Computed values

Sc₂Se₃ in P2₁/m by r2SCAN+rVV10 shifted to the HSE06 gap → theoretical onset above band gap 0.36 eV, onset of direct absorption at 10 per μm 2.54 eV, direct absorption at 589 nm 0.95 per μm, efficiency of an ideal solar cell 0.5 μm thick by direct absorption 17.8 %
Gd₄ReBr₄ in P4/ncc by r2SCAN+rVV10 shifted to the HSE06 gap → theoretical onset above band gap 0.02 eV, onset of direct absorption at 10 per μm 0.56 eV, direct absorption at 589 nm 15 per μm, efficiency of an ideal solar cell 0.5 μm thick by direct absorption 12.8 %
Rb₂NdPuTe₄ in P2/m by r2SCAN+rVV10 shifted to the HSE06 gap (remark: 4f levels left out) → theoretical onset above band gap 0.24 eV, onset of direct absorption at 10 per μm 3.00 eV, direct absorption at 589 nm 0.66 per μm, efficiency of an ideal solar cell 0.5 μm thick by direct absorption 17.0 %
Ba₂CaBi₂ in P3̄m1 by r2SCAN shifted to the HSE06 gap with spin–orbit coupling → theoretical onset above band gap 0.41 eV, onset of direct absorption at 10 per μm 1.25 eV, direct absorption at 589 nm 34 per μm, efficiency of an ideal solar cell 0.5 μm thick by direct absorption 4.6 %
ordered Mg₀.₅Hg₀.₅Te in P3m1 by r2SCAN+rVV10 shifted to the HSE06 gap → theoretical onset above band gap 0.03 eV, onset of direct absorption at 10 per μm 2.12 eV, direct absorption at 589 nm 9.6 per μm, efficiency of an ideal solar cell 0.5 μm thick by direct absorption 30.2 %
ordered TlInTe₀.₅Se₁.₅ in Fmm2 by r2SCAN+rVV10 shifted to the HSE06 gap → theoretical onset above band gap 1.01 eV, onset of direct absorption at 10 per μm 2.47 eV, direct absorption at 589 nm 2.1 per μm, efficiency of an ideal solar cell 0.5 μm thick by direct absorption 12.8 %
Mg2AuInSe4 in I-42m by r2SCAN+rVV10 shifted to the HSE06 gap → theoretical onset above band gap 0.04 eV, onset of direct absorption at 10 per μm 2.75 eV, direct absorption at 589 nm 5.0 per μm, efficiency of an ideal solar cell 0.5 μm thick by direct absorption 28.7 %
Ca₂ScGaTe₅ in Cmc2₁ by r2SCAN+rVV10 shifted to the HSE06 gap → theoretical onset above band gap 0.12 eV, onset of direct absorption at 10 per μm 2.49 eV, direct absorption at 589 nm 7.0 per μm, efficiency of an ideal solar cell 0.5 μm thick by direct absorption 28.4 %